{"compound": "NiAgB2F8", "space_group": "P-3m1", "method": "vdW-DF-C09", "remark": "doubtful: it includes the strain energy of another functional's geometry", "formation energy [eV per atom]": -2.15}
{"compound": "Co2GeLaSb", "space_group": "P4/nmm, No. 129", "method": "GGA-PBEsol", "formation energy [eV per atom]": -0.60}
{"compound": "Mg3S4Se2Zn3", "space_group": "P3m1, No. 156", "method": "LDA", "remark": "doubtful: it includes the strain energy of another functional's geometry", "formation energy [eV per atom]": -1.08}
{"compound": "scandium platinum silicide Sc5Pt4Si", "space_group": "P4/mmm, No. 123", "method": "HSE", "remark": "doubtful: it includes the strain energy of another functional's geometry", "formation energy [eV per atom]": -1.21}